First-principles data

Q: What does OFR2 give for a neutral tantalum antisite on the hafnium site (site 2 of 3) in Ta₂Hf₅C₇ (P1̄) (28-atom supercell, referenced to the pure elements) (remark: doubtful: it includes the strain energy of another functional's geometry)?
A: The E_f is 0.91 eV.

Task: estimate the hybrid DFT (HSE06) result for a neutral interstitial carbon atom in RhBa₆Sb₂ (P31m) (27-atom supercell, referenced to the pure elements) (remark: doubtful: it includes the strain energy of another functional's geometry).
Answer: E_f 0.63 eV

Task: estimate the hybrid DFT (HSE06) result for a neutral Cu interstitial in Sr2MnSi2O7 (P-421m) (48-atom cell, from the pure elements).
Answer: E_f 3.41 eV

Q: What does DFT (PBEsol) give for a neutral germanium vacancy in HgCu₂GeSe₂Te₂ (Fmm2) (32-atom supercell, referenced to the pure elements)?
A: The E_f is 1.58 eV.

Task: estimate the MACE-MPA-0 (machine-learned potential) result for a neutral interstitial oxygen atom in Ti₁₀Si₇ (P3̄1m) (in the silicon-rich limit, using a cell of 34 atoms).
Answer: E_f -3.80 eV

Task: estimate the DFT (r2SCAN) result for a neutral strontium vacancy in Bi₂ZnSr (I4/mmm) (32-atom supercell, referenced to the pure elements) (remark: doubtful).
Answer: E_f 3.04 eV

Q: What does r2SCAN+D3(BJ)-ATM give for a neutral phosphorus vacancy (site 4 of 8) in AlGaIn₆P₈ (R3m) (48-atom supercell, referenced to the pure elements)?
A: The E_f is 4.05 eV.

Task: estimate the hybrid DFT (HSE06) result for a neutral cesium vacancy in CrCsSe₂ (R3̄m) (52-atom supercell, referenced to the pure elements) (remark: doubtful: it includes the strain energy of another functional's geometry).
Answer: E_f 1.63 eV

Task: estimate the DFT (r2SCAN) result for a neutral gallium antisite on the indium site (site 1 of 6) in GaIn₆P₆Sb (Cm) (42-atom supercell, referenced to the pure elements).
Answer: E_f -0.08 eV

Q: What does MACE-MPA-0 (machine-learned potential) give for a neutral lanthanum vacancy (8-fold site) in AgLa₄Mg₃ (P4/mmm) (32-atom supercell, referenced to the pure elements)?
A: The E_f is 1.57 eV.

Q: What does hybrid DFT (HSE06) give for a neutral interstitial carbon atom in Al₉Co₂Y₃ (Immm) (28-atom supercell, referenced to the pure elements) (remark: doubtful: it includes the strain energy of another functional's geometry)?
A: The E_f is 0.26 eV.

Task: estimate the DFT (r2SCAN) result for a neutral manganese vacancy in MnAg₂MgO₄ (P2/m) (32-atom supercell, referenced to the pure elements).
Answer: E_f 9.91 eV

Q: What does DFT (r2SCAN) give for a neutral zinc vacancy (next to 1 S and 3 Se) in Zn₂Cd₅S₆Se (R3m) (42-atom supercell, referenced to the pure elements)?
A: The E_f is 4.14 eV.

Q: What does vdW-DF2 give for a neutral zinc antisite on the gold site (14-fold site) in ZnAu₂Sc₂Mg₃ (P4̄m2) (32-atom supercell, referenced to the pure elements) (remark: doubtful: it includes the strain energy of another functional's geometry)?
A: The E_f is 0.99 eV.

Task: estimate the DFT (LDA) result for a neutral carbon self-interstitial in NbTa₃Hf₂C₆ (P1̄) (24-atom supercell, referenced to the pure elements) (remark: doubtful: it includes the strain energy of another functional's geometry).
Answer: E_f 4.66 eV

Q: What does DFT (r2SCAN) give for a neutral cobalt vacancy (next to 4 Ga and 4 Mn) in Ga₂Co₃Mn (P3̄m1) (36-atom supercell, referenced to the pure elements) (remark: doubtful)?
A: The E_f is 1.07 eV.